Computed values

Task: estimate the PET-OMat-S (machine-learned potential) result for Nb2AlC MAX phase (space group P6_3/mmc).
Answer: ΔH_f -0.53 eV atom⁻¹

Task: estimate the DFT-LDA result for Sc4InN5 (space group R-3m).
Answer: ΔH_f -1.84 eV atom⁻¹

Q: What does DFT (PBEsol) give for HfZrC2 (space group R-3m) (biaxially strained by -3.6% in the (0001) plane, cell otherwise fixed)?
A: The average nearest-neighbor distance is 2.258 Å, the shortest Hf–X distance (X in the first shell) is 2.252 Å and the distance from hafnium to the furthest atom in its first coordination sphere is 2.252 Å.

Task: estimate the PBEsol+U result for ilmenite CdTiO3 (space group R-3).
Answer: average electron effective mass 1.02 m_e

Task: estimate the vdW-DF2 result for BaNiS2 (space group P4/nmm) (+2% uniaxial strain along [110]).
Answer: calculated bandgap energy 0.00 eV

Q: What does WC give for InAlPAs (space group R3m)?
A: The calculated bandgap energy is 0.71 eV.

Q: What does DFT (PBE) give for CoRu3Si4 (space group Pm) (under 6 GPa)?
A: The atomic volume is 12.9 Å3/atom.

Q: What does PET-OMat-S+D3(BJ) (machine-learned potential) give for WSSe (space group P-6m2) ((0001) in-plane biaxial strain of +1.5%)?
A: The E_strain is 6.505 meV/atom and the direction-averaged in-plane stress σ_ip (positive for tension) is 3.613 GPa.

Task: estimate the SevenNet-0 (machine-learned potential) result for MgZn3O4 (space group P3m1) (-2% uniaxial strain along [0001]).
Answer: atomic volume 12.3 Å3/atom

Task: estimate the GW (G0W0@PBE) result for Mo2SSe2Te (space group Pm) (uniaxially strained by -3% along [010]).
Answer: calculated direct band gap 1.375 eV

Task: estimate the DFT (PBEsol) result for LaGe2 (space group P6/mmm).
Answer: N(E) within ~0.2 eV of E_F 0.632 states/eV per atom and average v_F 5.775 10⁵ m/s

Q: What does DFT-LDA give for Mo4SeTe7 (space group Pm) (+1.5% biaxial strain in the (001) plane)?
A: The average electron effective mass is 0.76 m_e.

Task: estimate the TPSS result for YB6 (space group Pm-3m).
Answer: N(E) within ~0.2 eV of E_F 0.119 states/eV per atom

Task: estimate the DFT (PBEsol) result for K2MgH4 (space group I4/mmm) ((001) in-plane biaxial strain of +3.6%).
Answer: perpendicular strain ε_⊥ along the (001) normal -1.825 %

Task: estimate the DFT (PBE) result for Ga4S3Te3 (space group C2/m).
Answer: N(E) within ~0.2 eV of E_F 0.253 states/eV per atom

Q: What does HSE06 hybrid DFT give for a 2D sheet of SnPtS4 (uniaxial Δa/a_0 = +2%, with a the shortest lattice vector)?
A: The E_vac − E_VBM is 6.89 eV.

Task: estimate the DFT (PBE) result for AlPb2TaO6 (space group Amm2) (remark: doubtful).
Answer: average electron effective mass 0.49 m_e

Q: What does DFT (PBE) give for a 2D sheet of Ga2S3 (remark: doubtful; without LO-TO splitting)?
A: The maximum zone-center phonon frequency (no LO-TO splitting) is 327 cm^-1.

Task: estimate the r2SCAN meta-GGA result for LiYAgP2 (space group Pmmm) (uniaxially strained by -2% along [010]).
Answer: N(E) within ~0.2 eV of E_F 0.378 states/eV per atom

Q: What does DFT (PBEsol) give for MnNiP (space group Pnma)?
A: The net magnetic moment μ is 0.72 μB/atom.

Q: What does optB86b-vdW give for Hf2CN (space group P2/m) (remark: doubtful: it includes the strain energy of another functional's geometry)?
A: The ΔH_f is -1.59 eV atom⁻¹.

Task: estimate the PBE+D3(BJ) result for K2NaCl3 (space group I4/mmm) ((001) in-plane biaxial strain of -3%).
Answer: average electron effective mass 0.43 m_e

Task: estimate the PBE+D3(BJ) result for Rb3LiGe4 (space group Pnma).
Answer: average electron effective mass 0.31 m_e

Task: estimate the r2SCAN meta-GGA result for LaIr3Ge2 (space group P6/mmm) (uniaxially strained by +1.5% along [1-100]).
Answer: min. optical phonon freq. at Γ (imag. as negative) 48.69 cm^-1